DFT results

the gas-phase reaction BiH2I → BiH + HI / r2SCAN-D4//ωB97M-V (remark: not checked against measurements; the products need a change of spin) / activation enthalpy at 298 K (one step): 119.4 kJ/mol
formation of Mo((CH$_{3}$)$_{3}$CN)* and CH$_{3}$C(CH$_{2}$)(CH$_{3}$)N* from the adsorbed Mo(CH$_{3}$C(CH$_{2}$)(CH$_{3}$)N)((CH$_{3}$)$_{3}$CN) complex on Mo(321) / RPBE//rev-vdW-DF2 / activation barrier from the adsorbed reactant: 1.63 eV
ZnInGaO$_{4}$ in R3m, zinc-site bismuth ($\mathrm{Bi_{Zn}}$) / r2SCAN / Bader charge of the Bi atom (defect charge +3): 2.47 e / Bader charge of the Bi atom (defect charge +2): 2.15 e / Bader charge of the Bi atom (defect charge +1): 1.93 e
gaseous toluene / binary-encounter-Bethe (BEB) theory on Hartree-Fock orbitals with an ωB97M-V threshold (remark: not checked against measurements) / electron energy at the peak of the ionization cross section: 74 eV